First-principles data

Compound	Space group	System	Functional	Total magnetic moment per atom [μB/atom]
Ti3Ni3GeSi2	-	(10-10) film, about 10 Å thick (on the ordered crystal's own axes), with V for the outermost Si	HSE	0.42
monoclinic Al₆Co₃Ni₂Rh(001) slab	C2/m, no. 12	film 12.2 angstroms in thickness	GGA-PBEsol	0.00
hexagonal In₃Pd₂PtTi₃	P6̄2m, no. 189	-	BEEF-vdW	0.21
trigonal F₆NiSn₂(101̄0) slab	P3̄, no. 147	film 10.1 angstroms in thickness	HSE	0.22